Calculated properties

Na2PO8F (No. 143); SevenNet-0 (machine-learned potential) (remark: doubtful); volume per atom 18.9 Å3/atom
Y3Ga2Al3N8 (No. 6), at the lattice parameters of In3Ga2Al3N8; DFT (r2SCAN) (remark: doubtful); hole conductivity effective mass (directional harmonic mean) 2.955 m₀
AlB2N3 (No. 8), +2% [001] uniaxial strain, lateral dimensions fixed; GW (G0W0 from PBE); calculated minimum direct energy gap 4.606 eV
TaNbN2 (No. 44); DFT-LDA; volume per atom 10.5 Å3/atom
Cd2ZnN2 (No. 139); PET-MAD-S 1.6 (machine-learned potential); volume per atom 14.4 Å3/atom
AcH2 (No. 225); DFT (PBEsol); lowest optical phonon frequency at Γ (imaginary shown as negative) 814.6 cm⁻¹
YbZn2Sb2 (No. 164); DFT (PBEsol); volume per atom 24.3 Å3/atom
TiW (No. 65), (001) plane strained biaxially by -2%; DFT (PBEsol); volume per atom 15.4 Å3/atom
CaCuNiP2 (No. 119); MACE-MPA-0 (machine-learned potential); elastic stiffness c44 53.47 GPa
Al3InSb2As2 (No. 25); DFT (PBEsol); bulk elastic modulus 58 GPa
Cs2PbHgBr6 (No. 123); PET-OMat-S (machine-learned potential) (remark: without LO-TO splitting); maximum zone-center phonon frequency (no LO-TO splitting) 135 cm⁻¹
NiAs-type NiBi (P63/mmc); DFT (PBEsol); lowest optical phonon frequency at Γ (imaginary shown as negative) 96.79 cm⁻¹